In the lab, Cu (Fm-3m) shows a bulk modulus of 131 GPa. PET-MAD-S 1.6 (machine-learned potential) gives fcc Cu a bulk modulus of 132 GPa.
DFT (r2SCAN) predicts that BaSr in Pm3̄m, No. 221 has a bulk modulus of 10 GPa.
PET-MAD-S 1.6 (machine-learned potential) gives IrSSb in Pmn2₁, No. 31 a bulk modulus of 127 GPa.
DFT (PBE) gives Al₂GaInN₁₂Sc₈ in P1̄, No. 2 a bulk modulus of 200 GPa.
PET-OMAD-S+D3(BJ) (machine-learned potential) predicts that Al₅Ga₃S₂Se₃Te₃ in Pm, No. 6 has a bulk modulus of 36 GPa.
PET-OMat-S (machine-learned potential) predicts that Fe3Ni2Au3 in P2/m has a bulk modulus of 143 GPa.
SevenNet-0 (machine-learned potential) predicts that As₂Ga₃InSb₂ in Cm, No. 8 has a bulk modulus of 43 GPa.
MACE-MPA-0 (machine-learned potential) predicts that Ti3Ni3Cd2Si in Amm2 has a bulk modulus of 118 GPa.
PET-MAD-S 1.6 (machine-learned potential) predicts that C₂Ge₂PbSi₃ in Pm, No. 6 (remark: doubtful: it relaxed to a cell whose proportions differ from the given one's by over 8%) has a bulk modulus of 90 GPa.
DFT (PBE) predicts that spinel CdCr₂S₄ in Fd3̄m, No. 227 has a bulk modulus of 82 GPa.
PET-OMat-S (machine-learned potential) predicts that LiMg3Ag4 in Im-3m has a bulk modulus of 57 GPa.
DFT (PBE) gives Ag₂Se₄SiZn in I4̄, No. 82 a bulk modulus of 51 GPa.